non-crystalline SiO$_2$ with 1 mol of OH per 6 mol of Si (simulation cell Si$_{36}$O$_{75}$H$_6$), one Cl2 molecule, at one cell's bottleneck, centred 0.73 Å from the nearest atom of the undisturbed glass, closest contact Cl to H 2.31 Å, at the transition state
functional: r²SCAN+rVV10
remark: the glass is a bond-switching model
largest harmonic wavenumber of the guest species with the host immobilized: 550 cm-1
2nd highest harmonic vibrational wavenumber of the guest in the rigid glass: 170 cm-1
3rd highest harmonic frequency of the guest (host atoms fixed): 160 cm-1
4th highest harmonic vibrational wavenumber of the guest in the rigid glass: 140 cm-1
5th highest harmonic vibrational wavenumber of the guest in the rigid glass: 70 cm-1

As$_2$Se$_3$ (amorphous), one He atom, at one cell's bottleneck, centred 2.47 Å from the nearest atom of the undisturbed glass, closest contact He to As 2.77 Å, at the transition state
functional: r²SCAN+rVV10
remark: a learned potential made the glass
largest harmonic wavenumber of the guest species with the host immobilized: 350 cm-1
2nd highest harmonic vibrational wavenumber of the guest in the rigid glass: 240 cm-1

ZrSiO$_4$ (amorphous), one H2O molecule, at one cell's lowest site, centred 2.35 Å from the nearest atom of the undisturbed glass, closest contact H to O 1.55 Å, at rest
functional: r²SCAN+rVV10
remark: a learned potential made the glass; for the intact gas, which may also react with the glass
7th highest harmonic vibrational wavenumber of the guest in the rigid glass: 390 cm-1
8th highest harmonic vibrational wavenumber of the guest in the rigid glass: 350 cm-1
9th highest harmonic vibrational wavenumber of the guest in the rigid glass: 160 cm-1

Si$_{30}$B$_8$O$_{72}$ glass (a borosilicate with cation ratio B:Si = 4:15), one NH3 molecule, at one cell's bottleneck, in a ring of 7 Si, 1 B and 8 O atoms, centred 2.19 Å from the nearest atom of the undisturbed glass, closest contact H to O 2.04 Å, at the transition state
functional: r²SCAN+rVV10
remark: the glass is a bond-switching model; a lower path may be missing
largest harmonic wavenumber of the guest species with the host immobilized: 3690 cm-1
2nd highest harmonic vibrational wavenumber of the guest in the rigid glass: 3580 cm-1
3rd highest harmonic frequency of the guest (host atoms fixed): 3490 cm-1
4th highest harmonic vibrational wavenumber of the guest in the rigid glass: 1640 cm-1
5th highest harmonic vibrational wavenumber of the guest in the rigid glass: 1620 cm-1
6th highest harmonic vibrational wavenumber of the guest in the rigid glass: 1220 cm-1

silicon-rich amorphous SiN:H containing 13 at.% hydrogen (modeled as Si$_{52}$N$_{56}$H$_{16}$), one NH3 molecule, at one cell's bottleneck, in a ring of 8 Si and 7 N atoms, centred 1.47 Å from the nearest atom of the undisturbed glass, closest contact H to H 1.57 Å, at the transition state
functional: r²SCAN+rVV10
remark: the glass is a bond-switching model; for the intact gas, which may also react with the glass; one of the path's saddles is unconfirmed, so the barrier may be too low; a lower path may be missing
7th highest harmonic vibrational wavenumber of the guest in the rigid glass: 650 cm-1
8th highest harmonic vibrational wavenumber of the guest in the rigid glass: 540 cm-1
9th highest harmonic vibrational wavenumber of the guest in the rigid glass: 470 cm-1
10th highest harmonic vibrational wavenumber of the guest in the rigid glass: 370 cm-1
11th highest harmonic vibrational wavenumber of the guest in the rigid glass: 350 cm-1

Ga$_2$O$_3$ (amorphous), one triplet O2 molecule, at one cell's bottleneck, centred 1.44 Å from the nearest atom of the undisturbed glass, closest contact O to Ga 2.16 Å, at the transition state
functional: r²SCAN+rVV10
remark: a learned potential made the glass; bonds of the glass change; the search can miss sites where the gas takes an electron or reacts; the gas only turns or shifts at the saddle; the gas is partly an ion, which semilocal DFT favours; some of the gas's spin passes to the glass; the barrier is only a lower bound for its path; a lower path may be missing
largest harmonic wavenumber of the guest species with the host immobilized: 1270 cm-1
2nd highest harmonic vibrational wavenumber of the guest in the rigid glass: 410 cm-1
3rd highest harmonic frequency of the guest (host atoms fixed): 300 cm-1
4th highest harmonic vibrational wavenumber of the guest in the rigid glass: 230 cm-1
5th highest harmonic vibrational wavenumber of the guest in the rigid glass: 200 cm-1

amorphous Ta3N5, one N2 molecule, at one cell's lowest site, centred 2.73 Å from the nearest atom of the undisturbed glass, closest contact N to Ta 2.56 Å, at rest
functional: r²SCAN+rVV10
remark: a learned potential made the glass; for the intact gas, which may also react with the glass
largest harmonic wavenumber of the guest species with the host immobilized: 2440 cm-1
2nd highest harmonic vibrational wavenumber of the guest in the rigid glass: 280 cm-1
3rd highest harmonic frequency of the guest (host atoms fixed): 230 cm-1
4th highest harmonic vibrational wavenumber of the guest in the rigid glass: 200 cm-1
5th highest harmonic vibrational wavenumber of the guest in the rigid glass: 180 cm-1
6th highest harmonic vibrational wavenumber of the guest in the rigid glass: 100 cm-1

TiSi$_2$O$_6$ (amorphous), one N2 molecule, at one cell's lowest site, centred 2.55 Å from the nearest atom of the undisturbed glass, closest contact N to Ti 2.40 Å, at rest
functional: r²SCAN+rVV10
remark: a learned potential made the glass
largest harmonic wavenumber of the guest species with the host immobilized: 2500 cm-1
2nd highest harmonic vibrational wavenumber of the guest in the rigid glass: 270 cm-1
3rd highest harmonic frequency of the guest (host atoms fixed): 220 cm-1
4th highest harmonic vibrational wavenumber of the guest in the rigid glass: 190 cm-1
5th highest harmonic vibrational wavenumber of the guest in the rigid glass: 160 cm-1
6th highest harmonic vibrational wavenumber of the guest in the rigid glass: 90 cm-1

LaAlO$_3$ (amorphous), one H2O molecule, at one cell's lowest site, centred 2.28 Å from the nearest atom of the undisturbed glass, closest contact H to O 1.51 Å, at rest
functional: r²SCAN+rVV10
remark: a learned potential made the glass; for the intact gas, which may also react with the glass; a structure isn't fully relaxed
7th highest harmonic vibrational wavenumber of the guest in the rigid glass: 350 cm-1
8th highest harmonic vibrational wavenumber of the guest in the rigid glass: 320 cm-1
9th highest harmonic vibrational wavenumber of the guest in the rigid glass: 180 cm-1

Ta$_2$O$_5$ (amorphous), one Kr atom, at one cell's lowest site, centred 2.81 Å from the nearest atom of the undisturbed glass, closest contact Kr to O 2.96 Å, at rest
functional: r²SCAN+rVV10
remark: a learned potential made the glass
largest harmonic wavenumber of the guest species with the host immobilized: 120 cm-1
2nd highest harmonic vibrational wavenumber of the guest in the rigid glass: 90 cm-1
3rd highest harmonic frequency of the guest (host atoms fixed): 50 cm-1

amorphous GeSe2, one NH3 molecule, at one cell's lowest site, centred 2.79 Å from the nearest atom of the undisturbed glass, closest contact N to Ge 1.99 Å, at rest
functional: r²SCAN+rVV10
remark: a learned potential made the glass; bonds of the glass change
largest harmonic wavenumber of the guest species with the host immobilized: 3300 cm-1
2nd highest harmonic vibrational wavenumber of the guest in the rigid glass: 3260 cm-1
3rd highest harmonic frequency of the guest (host atoms fixed): 3190 cm-1
4th highest harmonic vibrational wavenumber of the guest in the rigid glass: 1570 cm-1
5th highest harmonic vibrational wavenumber of the guest in the rigid glass: 1560 cm-1
6th highest harmonic vibrational wavenumber of the guest in the rigid glass: 1270 cm-1

InGaZnO$_4$ (amorphous), one Ne atom, at one cell's bottleneck, in a ring of 2 Ga, 2 In, 1 Zn and 5 O atoms, centred 1.79 Å from the nearest atom of the undisturbed glass, closest contact Ne to O 2.31 Å, at the transition state
functional: r²SCAN+rVV10
remark: a learned potential made the glass; bonds of the glass change
largest harmonic wavenumber of the guest species with the host immobilized: 360 cm-1
2nd highest harmonic vibrational wavenumber of the guest in the rigid glass: 330 cm-1

glassy SiO_x at x = 1.5 (Si$_{44}$O$_{66}$ structural model), one N2 molecule, at one cell's lowest site, centred 3.11 Å from the nearest atom of the undisturbed glass, closest contact N to O 3.08 Å, at rest
functional: r²SCAN+rVV10
remark: the glass is a bond-switching model
largest harmonic wavenumber of the guest species with the host immobilized: 2500 cm-1
2nd highest harmonic vibrational wavenumber of the guest in the rigid glass: 100 cm-1
3rd highest harmonic frequency of the guest (host atoms fixed): 90 cm-1
4th highest harmonic vibrational wavenumber of the guest in the rigid glass: 70 cm-1
5th highest harmonic vibrational wavenumber of the guest in the rigid glass: 50 cm-1
6th highest harmonic vibrational wavenumber of the guest in the rigid glass: 40 cm-1